Calculated properties

Calculations on Nd2NI3 (#12) with r2SCAN+rVV10 yield a hole mass along the b-axis of 1.1 m_0, a mh* (10° from c*) of 2.6 m_0 and a hole effective mass at 10° from the a axis of 8.0 m_0.